Ca$_2$CuNiSn$_4$ in #38
functional: r²SCAN
plasma frequency ω$_p$: 4.39 eV
Fermi velocity v$_F$ (rms): 7.01 ×10⁵ m/s
ρλ: 18.5 ×10⁻¹⁶ Ω m²
lowest Drude plasma frequency: 3.41 eV
largest principal value of ω$_p$: 4.87 eV
ρλ product along the best axis: 14.6 ×10⁻¹⁶ Ω m²

LuS$_4$Y$_3$ in #12
functional: r²SCAN
g(E$_F$): 0.44 per eV per atom

NbMo3 in P4/mmm
functional: r²SCAN
L*: 82
CIE 1976 a* coordinate: -1
CIELAB yellow-blue coordinate b*: 0.00
chroma in the CIE L*a*b* colour space: 1

BaF$_7$V in #11
functional: r²SCAN
average volume per atom: 13.6 Å³ per atom